crystal & symmetry & theory & average volume per atom [Å^3/atom] \\
\hline
Li2CdGeSe3Te & Cm & PET-OMat-S (machine-learned potential) & 26.8 \\
Mn3Ge & R-3m & r2SCAN & 13.5 \\
Ta2V3W & #166 & r2SCAN & 15.5 \\
Ca4In2Ga2P3N & #107 & r2SCAN & 23.0 \\